First-principles data

1. YSc2AlN4 (P1), P1 order with 58% unlike pairs: DFT (PBE) (remark: doubtful: it includes the strain energy of another functional's geometry) energy relative to the Cm order with 54% unlike pairs 24.95 meV/atom